bare Ru(0001), reaction Ru(EtCp)(dmpd) → C14H19Ru* + H* (by C-H scission; Ru(EtCp)(dmpd) = (2,4-dimethylpentadienyl)(ethylcyclopentadienyl)ruthenium) at a full inhibitor layer of acetylacetone (enol) (bound by Hacac → C5H7O2* + ½ H2; 2.5 per nm²), less one molecule per cell,, 1.57 nm² cell, gas at 10 Pa / transition-state theory on optB88-vdW//r2SCAN+rVV10 (remark: not checked against measurements; with estimated vibrations) / Arrhenius activation energy of the reaction from the adsorbed state (250 °C) 0.54 eV / log10 of the rate constant of the reaction from the adsorbed state in s⁻¹ (250 °C) 8.8 / log10 of the reverse rate constant in s⁻¹ (250 °C) 6.4 / log10 of the reaction probability per collision (250 °C) -0.2
NH2/NH-terminated amorphous Si3N4 (4.3 NH2/nm², 4.3 NH/nm²), reaction [C5H7O2]* + Mo(cht)(CO)3 → [C5H7O2]Mo(cht)(CO)2* + CO (Mo(cht)(CO)3 = tricarbonyl(cycloheptatriene)molybdenum) at a full inhibitor layer of acetylacetone (enol) (bound by Hacac + NH2* → C5H7O2* + NH3; 3.4 per nm²), 10 Pa gas pressure, 1.16 nm² cell / transition-state theory on HSE06-D3(BJ)//r2SCAN+rVV10 (remark: not checked against measurements; an unconfirmed saddle; its edge-sharing tetrahedra may be unusually reactive; one patch of a glass that a learned potential made; the slab has a lower form; with estimated vibrations) / Arrhenius activation energy of the reaction from the adsorbed state (250 °C) 1.44 eV / log10 of the rate constant of the reaction from the adsorbed state in s⁻¹ (250 °C) -0.7 / log10 of the reverse rate constant in s⁻¹ (250 °C) 8.3 / log10 of the reaction probability per collision (250 °C) -13.4